Simulation summary

8-formula-unit perovskite CaTiO$_3$ cell containing 2 K substituted for Ca and 1 vacant O site, configuration: lowest-energy found, stress: none, space group: Pm, axes: pseudocubic (a ≤ b ≤ c) | LDA (remark: not checked against measurements; the perovskite cell's tilts and polarity may come from its cation order) | mean bond angle at the anions that join octahedra 158.7 degrees